Computed values

crystal, space group, case, theory, hole mass (harmonic mean over directions) [m_e]
Al2B2N2AsP, #156, 1/1 SL, RPBE, 0.325